Calculated properties

ordered W0.75Mo0.25STe0.75Se0.25 (Pm, no. 6) by HSE06@PBE -> calculated band gap 1.06 eV
CuMg2O4Zn (Pmmm, no. 47) by LDA (remark: doubtful: the cell and its end members may not have kept one structure) -> energy relative to the composition-weighted average of Mg3ZnO4 and Cu3ZnO4 in their Pmmm forms 3.175 meV atom⁻¹
W2MoSi6 (C222) by PBE -> V/N 13.6 Å³/atom
Cl2NbS2 (C2/m, no. 12), 2D sheet, 2 layers thick by LDA -> valence band maximum below the vacuum level 5.73 eV
(010) Ge4Se3Sn2Te3 surface (Cm, no. 8), 18.8 Å thick film by HSE06@PBE -> valence band maximum below the vacuum level 4.56 eV
HfSTe, neutral Hf vacancy in a sheet, biaxial strain ε∥ = +2.4%, cell size 36 atoms by PBEsol -> height difference Δz between the highest and lowest atoms 3.353 Å, mean outward NN displacement Δr around the defect 0.311 Å, greatest distance moved by any host atom 0.311 Å
aluminum arsenide, thin film exposing the (11-20) face, ~9 Å thick by PBEsol -> unit-cell parameter a 5.955 Å, lattice constant b 6.483 Å, ⟨dNN⟩ 2.539 Å, height difference Δz between the highest and lowest atoms 8.133 Å
(110) zincblende gallium nitride surface (F-43m, no. 216), 6.4 Å thick film by PBEsol -> surface energy per unit area 1.92 J m-2
Cu2GeO4 (Fddd, no. 70), Sb atom occupying a Ge lattice site, 1/4 substitution by PBEsol -> unit-cell parameter a 7.944 Å, lattice constant b 7.947 Å, lattice constant c 9.980 Å, mean distance between the dopant and its 4 nearest neighbours 1.967 Å, lattice volume change on a per-atom basis 2.769 %
(010) AgAl3 surface (R-3m, no. 166), 7.2 Å thick film by PET-OMat-S (machine-learned potential) -> surface energy per unit area 0.85 J m-2
HfO8SnZr2 (P-1, no. 2) by PBE -> direction-averaged hole mass mh (harmonic mean) 1.921 m_0, energy relative to the composition-weighted average of HfZr3O8 and HfSn3O8 in their C2/m forms 13.50 meV atom⁻¹
ordered Zn0.5Hg0.5Te (P-4m2, no. 115) by Stillinger-Weber (force field) -> Debye temperature from elastic wave velocities 164.3 K